First-principles data

Cu adatom on Co(10-10)
functional: RPBE
remark: the same calculation in r2SCAN+rVV10 missed its lab check on barriers
adatom migration barrier for hopping in the most favorable direction: 0.108 eV
ΔE_hop, second easiest direction: 0.679 eV
surface exchange barrier: 1.223 eV

Cu self-adatom on Cu(111) in the presence of 0.25 ML S
functional: r2SCAN+rVV10 in VASP
remark: not checked against measurements; the added element's arrangement is assumed
adatom migration barrier for hopping in the most favorable direction: 0.497 eV

Ru/Ru(0001), single adatom
functional: RPBE
remark: the same calculation in r2SCAN+rVV10 missed its lab check on barriers; functionals disagree on its spin
adatom migration barrier for hopping in the most favorable direction: 0.524 eV

a single Rh adatom on bare GaAs(110)
functional: r2SCAN+rVV10
remark: this method missed its lab check on barriers; it lies within the top layers, so is no ordinary adatom
adatom migration barrier for hopping in the most favorable direction: 0.851 eV
ΔE_hop, second easiest direction: 1.818 eV

single Fe adatom on a clean TiN(111) slab terminated by Ti
functional: rev-vdW-DF2
remark: the same calculation in r2SCAN+rVV10 missed its lab check on barriers; the program warned about an electronic state; functionals disagree on its spin
adatom migration barrier for hopping in the most favorable direction: 0.153 eV

Ni/Ni(111), single adatom
functional: RPBE
remark: the same calculation in r2SCAN+rVV10 missed its lab check on barriers
adatom migration barrier for hopping in the most favorable direction: 0.096 eV

single Mo adatom on 2 ML pseudomorphic Ag/Mo(110)
functional: RPBE
remark: not checked against measurements; a lower site may have been missed; the added element's arrangement is assumed
adatom migration barrier for hopping in the most favorable direction: 0.094 eV
surface exchange barrier: 0.385 eV

a single Mo adatom on Ta(110) under 3% of biaxial tension
functional: RPBE
remark: not checked against measurements
adatom migration barrier for hopping in the most favorable direction: 0.708 eV

isolated Rh adatom on Rh(111) with 0.25 ML of Pd substituted into the surface layer
functional: r2SCAN+rVV10
remark: not checked against measurements; functionals disagree on its spin; the slab's magnetism may be an artefact; the added element's arrangement is assumed
adatom migration barrier for hopping in the most favorable direction: 0.510 eV

Mo adatom on Fe(110)
functional: r2SCAN+rVV10
remark: this method missed its lab check on barriers; functionals disagree on its spin
adatom migration barrier for hopping in the most favorable direction: 0.238 eV

single Os adatom on one-layer MoS2
functional: DFT (PBEsol)
remark: the same calculation in r2SCAN+rVV10 missed its lab check on barriers
adatom migration barrier for hopping in the most favorable direction: 1.591 eV

single Ir adatom on 4H-SiC(0001), with one H on each top Si atom
functional: r2SCAN+rVV10
remark: this method missed its lab check on barriers; the adatom is metastable, as it's lower once it enters or rearranges the surface; it may sink or react before it hops; it has partly or wholly broken a bond of the surface
adatom migration barrier for hopping in the most favorable direction: 0.238 eV

single copper adatom on W(110) whose surface layer is a quarter Pd
functional: r2SCAN+rVV10
remark: not checked against measurements; the added element's arrangement is assumed
adatom migration barrier for hopping in the most favorable direction: 0.456 eV
surface exchange barrier: 0.611 eV

Rh adatom on Ti(0001)
functional: RPBE
remark: the same calculation in r2SCAN+rVV10 missed its lab check on barriers
adatom migration barrier for hopping in the most favorable direction: 0.264 eV

individual Cu adatom on the (2×1) reconstruction of Si(100) with all dimer atoms singly H-terminated
functional: DFT (PBEsol)
remark: the same calculation in r2SCAN+rVV10 missed its lab check on barriers; the adatom is metastable, as it's lower once it enters or rearranges the surface; it may sink or react before it hops
adatom migration barrier for hopping in the most favorable direction: 0.499 eV